First-principles data

When AgAlS2 in Pna2_1 is calculated with DFT-r2SCAN, the mean phonon frequency (Ag) is 69 cm-1, the mean phonon frequency (Al) is 326 cm-1 and the mean phonon frequency (S) is 262 cm-1.
When GaMnS7Sm3 in P6_3 is calculated with DFT-r2SCAN, the mean phonon frequency (Sm) is 102 cm-1, the mean phonon frequency (Mn) is 146 cm-1, the mean phonon frequency (Ga) is 188 cm-1 and the mean phonon frequency (S) is 239 cm-1.
We ran DFT-r2SCAN on Lu2O2S in P-3m1 and found that its mean phonon frequency (Lu) is 134 cm-1, its mean phonon frequency (O) is 437 cm-1 and its mean phonon frequency (S) is 251 cm-1.
When HfNbO4 in I4_1md is calculated with DFT-r2SCAN, the mean phonon frequency (Hf) is 146 cm-1, the mean phonon frequency (Nb) is 208 cm-1 and the mean phonon frequency (O) is 409 cm-1.